Pd9Sn2Pb in P-3m1
functional: AM05
computed band gap: 0.0 eV

trigonal MgN2Zn2 in No. 164, (10-11) surface plane, 10.2 Å film
functional: r²SCAN+D3(BJ)
electron affinity: 3.2 eV

tetragonal Cu2NiSi in No. 119, (100) surface plane, 7.2 Å film
functional: DFT-HSE06
computed band gap: 0.0 eV

triclinic Al13Ge2P10Sb5 in No. 1, close pair
functional: HISS
computed widest gap near the Fermi level: 0.904 eV
computed gap between filled and empty levels: 0.659 eV